Compound; Space group; Case; Theory; Remark; Dislocation binding energy for a Fermi level 0.55 eV above the valence band maximum, positive if attractive [eV]; Dislocation binding energy for a Fermi level 2.23 eV above the valence band maximum, positive if attractive [eV]
SiC; F-43m; oxygen interstitial at the C-core 90-degree Shockley partial, Burgers vector 1/6⟨112⟩, line along ⟨110⟩, glide plane (111), core structure: glide set, with the double-period reconstruction, one defect per 12.3 Å of line; HSE06 on r2SCAN geometries; "the same calculation in r2SCAN missed its lab check in Si; the core shifts or is rebuilt, so it depends on the defects' spacing"; 5.75; 3.08